Simulation summary

Fe3Co (Cmmm, orthorhombic) was studied in LDA, where its density of states within about 0.2 eV of the Fermi level equals 0.937 states/eV per atom, its mean Fermi velocity equals 3.048 10⁵ m/s, its spin polarisation near the Fermi level equals -9.93 % and its largest spin moment on one atom equals 2.416 μB.
Within PBE, a (1 0 1) slab of CoPtSi4 (P4/mmm, tetragonal) (9.6 Å thick) is found to have a density of states within about 0.2 eV of the Fermi level of 0.217 states/eV per atom.
Within r2SCAN, a (111) slab of Sc (~8 Å thick) is found to have a density of states within about 0.2 eV of the Fermi level of 2.092 states/eV per atom.
Within WC, the (11-20) surface of NbVN2 (P3m1) (7.7 Å film) is found to have a density of states within about 0.2 eV of the Fermi level of 0.583 states/eV per atom.
Within r2SCAN+D3(BJ)+SOC, a (0 0 1) slab of NaCl-type LuS (8.0 Å thick) is found to have a density of states within about 0.2 eV of the Fermi level of 0.293 states/eV per atom.
Within r2SCAN, a (1 0 0) slab of W2MoSi6 (C2/m, monoclinic) (11.7 Å thick) is found to have a density of states within about 0.2 eV of the Fermi level of 0.279 states/eV per atom.
Within r2SCAN, a (11-20) slab of MgZr (R-3m, rhombohedral) (7.6 Å thick) is found to have a density of states within about 0.2 eV of the Fermi level of 1.018 states/eV per atom.
The (11-20) surface of AuCu2 (P-3m1) (4.1 Å film) was studied in LDA, where its density of states within about 0.2 eV of the Fermi level equals 0.318 states/eV per atom.
The (10-10) surface of anti-CdI2-type Ti2O (P-3m1) (10.3 Å film) was studied in r2SCAN, where its density of states within about 0.2 eV of the Fermi level equals 1.200 states/eV per atom.
Within LDA, a (0 1 0) slab of orthorhombic FeB4 (5.3 Å thick) (remark: doubtful) is found to have a density of states within about 0.2 eV of the Fermi level of 0.462 states/eV per atom.
Within PBEsol, the (100) surface of CdAl2 (Immm) (10.1 Å film) (remark: doubtful) is found to have a density of states within about 0.2 eV of the Fermi level of 0.391 states/eV per atom.
Within LDA, YPb3 (Pm-3m, cubic) (remark: doubtful) is found to have a density of states within about 0.2 eV of the Fermi level of 0.574 states/eV per atom.
Within optB86b-vdW, HfNbSe4 (P2/m, monoclinic) is found to have a density of states within about 0.2 eV of the Fermi level of 0.428 states/eV per atom.
Within PBE, a (0 1 0) slab of WIrO4 (Cmmm, orthorhombic) (6.6 Å thick) is found to have a density of states within about 0.2 eV of the Fermi level of 0.806 states/eV per atom.
A (10-10) slab of hcp Ag (4.9 Å thick) was studied in revPBE (remark: doubtful), where its density of states within about 0.2 eV of the Fermi level equals 0.251 states/eV per atom.
Within PBEsol, a (110) film of FeRh (about 10 Å thick) is found to have a density of states within about 0.2 eV of the Fermi level of 0.897 states/eV per atom, a spin polarisation near the Fermi level of -57.80 % and a largest spin moment on one atom of 3.145 μB.